Calculated properties

crystal	symmetry	system	functional	remark	result
magnetoplumbite-type strontium hexaaluminate	-	p-type conduction	HSE06+SOC	-	Seebeck coefficient S at T = 900 K and doping concentration 1e+18 cm⁻³ 672 μV K⁻¹; Seebeck coefficient S at T = 900 K and doping concentration 1e+19 cm⁻³ 474 μV K⁻¹; Seebeck coefficient S at T = 900 K and doping concentration 1e+20 cm⁻³ 277 μV K⁻¹; Seebeck coefficient S at T = 900 K and doping concentration 1e+21 cm⁻³ 97 μV K⁻¹
hexagonal CaMnAl<sub>9</sub>	P6<sub>3</sub>/mmc	-	r²SCAN	With all its spins parallel, the crystal lies 42 meV per spin above this order in r2SCAN, which is far more than in the model. So its spins don't follow the model, and none of these values can be relied on	Θ<sub>CW</sub> 77 K
rhombohedral RbTeF<sub>6</sub>	R-3m	-	r²SCAN shifted to the HSE06 gap	-	n(E ⊥ c) at 589 nm 1.37; refractive index n<sub>c</sub> at 589 nm 1.26
monoclinic Rb<sub>2</sub>LiNpCl<sub>6</sub>	C2/m	-	r²SCAN+rVV10	-	formation energy from the elements -2.35 eV per atom
Zr2CoPt9	P4/mmm	-	r²SCAN	-	average QTAIM charge of Zr 1.95 e; average QTAIM charge of Co 0.78 e; average QTAIM charge of Pt -0.52 e
tetragonal Nb<sub>2</sub>Pd<sub>9</sub>Au	P4/mmm	-	r²SCAN	-	EFG tensor eigenvalue V<sub>zz</sub> for Au 4.24 ×10²¹ V/m²; η of the EFG at Au 0.00; magnitude of the Au quadrupole coupling constant 56.1 MHz; highest-frequency Au NQR line 28.1 MHz
tetragonal Ba<sub>3</sub>Zr<sub>2</sub>O<sub>7</sub>	I4/mmm	O interstitial (O<sub>i</sub>)	r²SCAN with HSE06 band edges	-	ε(+2/0) − E<sub>v</sub> 0.15 eV
monoclinic BaZr<sub>2</sub>F<sub>10</sub>	C2/c	Ta substitutional on Zr (Ta<sub>Zr</sub>)	r²SCAN with HSE06 band edges	-	ε(0/-1) − E<sub>v</sub> 7.95 eV; E<sub>c</sub> − ε(0/-1) 0.34 eV
trigonal Nb<sub>3</sub>SeI<sub>3</sub>Br<sub>4</sub>	P3m1	-	r²SCAN+rVV10	-	rms vibrational amplitude of bromine in the c direction at 298 K 0.116 Å; rms vibrational amplitude of bromine in a direction perpendicular to c at 298 K 0.108 Å
BaMg4Au2	P42/mnm	197Au Mössbauer spectrum	r²SCAN	-	electric quadrupole splitting at the gold nucleus 2.12 mm/s; EFG tensor eigenvalue V<sub>zz</sub> for Au 19.5 ×10²¹ V/m²; η of the EFG at Au 0.39
monoclinic Cs<sub>2</sub>UMo<sub>3</sub>O<sub>12</sub>	P2/c	-	r²SCAN+U	-	formation energy from the elements -2.33 eV per atom
rhombohedral LaSb<sub>5</sub>O<sub>12</sub>(10-14)/monoclinic ScTaO<sub>4</sub>(110)	-	-	r²SCAN+rVV10	-	potential step due to the interface dipole 1.08 eV
MnPdCuAu	I-4m2	197Au Mössbauer spectrum	r²SCAN	-	electric quadrupole splitting at the gold nucleus 1.09 mm/s; EFG tensor eigenvalue V<sub>zz</sub> for Au 10.3 ×10²¹ V/m²; η of the EFG at Au 0.00
pyrite-type OsS2	Pa-3	on the r2SCAN structure	G₀W₀@r²SCAN, plus r²SCAN's shift by spin-orbit coupling	-	calculated minimum direct band gap 0.58 eV
Ca2PtSi2	C2/m	-	r²SCAN	-	EFG tensor eigenvalue V<sub>zz</sub> for Pt 42.1 ×10²¹ V/m²; η of the EFG at Pt 0.27
Au2S	Pn-3m	electrons	HSE06+SOC	-	Seebeck coefficient S at T = 900 K and doping concentration 1e+21 cm⁻³ -97 μV K⁻¹
hexagonal NiPdP	P-62m	-	r²SCAN	-	real part of the relative permittivity at 633 nm 0.21
tetragonal MgIr<sub>2</sub>B<sub>2</sub>	I4/mmm	-	r²SCAN	-	EFG tensor eigenvalue V<sub>zz</sub> for Ir 34.8 ×10²¹ V/m²; η of the EFG at Ir 0.00
monoclinic Cu<sub>2</sub>CdSiTeS<sub>3</sub>	Cm	-	r²SCAN	-	square root of the a-axis mean-square displacement of Cu at 298 K 0.130 Å; root-mean-square displacement of copper atoms along b at 298 K 0.130 Å; rms vibrational amplitude of copper in the c direction at 298 K 0.130 Å; square root of the a-axis mean-square displacement of Cd at 298 K 0.116 Å; root-mean-square displacement of cadmium atoms along b at 298 K 0.125 Å; rms vibrational amplitude of cadmium in the c direction at 298 K 0.132 Å
monoclinic Ba<sub>3</sub>As<sub>4</sub>O	P2<sub>1</sub>/c	-	r²SCAN+rVV10 shifted to the HSE06 gap	-	E<sub>onset</sub> (direct absorption, α = 10/μm) 1.92 eV
tetragonal Y<sub>2</sub>Au<sub>2</sub>In	P4/mbm	-	r²SCAN	-	EFG tensor eigenvalue V<sub>zz</sub> for Au 18.7 ×10²¹ V/m²; η of the EFG at Au 0.71; magnitude of the Au quadrupole coupling constant 247 MHz; highest-frequency Au NQR line 133 MHz
orthorhombic magnesium orthosilicate	Cmc2<sub>1</sub>	F substitutional on O (F<sub>O</sub>), 4a site at x = 0, y = 0.45, z = 0.98, growth conditions giving the lowest defect formation energy	r²SCAN with HSE06 band edges	-	formation energy in the +1 charge state with the Fermi level at the valence band maximum -2.97 eV; formation energy in the -1 charge state with the Fermi level at the valence band maximum 8.70 eV
amorphous Si<sub>0.81</sub>La<sub>0.19</sub>O<sub>1.905</sub>	-	-	r²SCAN+U with HSE06's shift	a learned potential made the glass	calculated Tauc gap 6.583 eV; refractive index at 633 nm 1.606
monoclinic Ag<sub>2</sub>HgSiTeS<sub>3</sub>	Cm	-	r²SCAN+rVV10	-	EFG tensor eigenvalue V<sub>zz</sub> for Hg 20.7 ×10²¹ V/m²; η of the EFG at Hg 0.85; magnitude of the Hg quadrupole coupling constant 194 MHz; highest-frequency Hg NQR line 108 MHz
orthorhombic ZrTiCo	Imma	-	r²SCAN+SOC	-	m<sub>orb</sub>(Co) for M ∥ b 0.023 μB; orbital moment per Co atom (M ∥ a) 0.025 μB
cubic Ca<sub>2</sub>Au<sub>6</sub>Ge	Fm-3m	197Au Mössbauer effect	r²SCAN	-	electric quadrupole splitting at the gold nucleus -1.55 mm/s; EFG tensor eigenvalue V<sub>zz</sub> for Au -14.6 ×10²¹ V/m²; η of the EFG at Au 0.00
monoclinic Mg<sub>2</sub>TaN<sub>3</sub>	C2/m	O substitutional on N (O<sub>N</sub>), lattice site 8j, frac. coords. 0.25 0.17 0.27, grown under conditions where the defect forms most readily	r²SCAN with HSE06 band edges	further charges may be stable	formation energy in the 0 charge state with the Fermi level at the valence band maximum 0.69 eV
C15 NdPt<sub>2</sub>(100)/tetragonal ZnSnAs<sub>2</sub>(100)	-	-	r²SCAN+rVV10	-	potential step due to the interface dipole -1.13 eV
Pd2Sc2O7	Fd-3m	holes	HSE06+SOC	The holes are so heavy that they may hop rather than move in bands, which the calculation assumes	Seebeck coefficient S at T = 600 K and doping concentration 1e+18 cm⁻³ 912 μV K⁻¹; Seebeck coefficient S at T = 600 K and doping concentration 1e+19 cm⁻³ 714 μV K⁻¹; Seebeck coefficient S at T = 600 K and doping concentration 1e+20 cm⁻³ 516 μV K⁻¹; Seebeck coefficient S at T = 600 K and doping concentration 1e+21 cm⁻³ 318 μV K⁻¹
tetragonal FeNiAl<sub>2</sub>	P4/mmm	-	r²SCAN+SOC	-	magneto-crystalline anisotropy energy density K<sub>MCA</sub> -0.16 MJ/m³; anisotropy energy E<sub>ani</sub> -0.048 meV per magnetic atom
BiTeCl on PtO2	-	-	r²SCAN+rVV10 with HSE06 band edges	-	conduction band offset ΔE<sub>c</sub> (positive if lower in the bottom layer) -1.119 eV
tetragonal SrIrAs	I4<sub>1</sub>md	193Ir Mössbauer effect	r²SCAN	-	electric quadrupole splitting at the iridium nucleus 3.35 mm/s; EFG tensor eigenvalue V<sub>zz</sub> for Ir 19.2 ×10²¹ V/m²; η of the EFG at Ir 0.92